Computed values

- Ba₃Ag₂Sn₂, (001) thin film, ~8 Å thick, indexed on the ordered crystal's axes, outermost Sn replaced by In: PBEsol WF 2.59 eV
- Ba5Sr4 (space group I4/mmm), (100) surface, 7.2 Å film: vdW-DF-cx WF 0.73 eV
- HfPt₂Au, (110) thin film, roughly 12 angstroms thick: PBEsol WF 4.90 eV
- AuCu4 (space group Immm), (010) surface, 5.3 Å film: r2SCAN+D4 (remark: doubtful: the k-mesh, or the interpolation on it, may be too coarse) WF 4.58 eV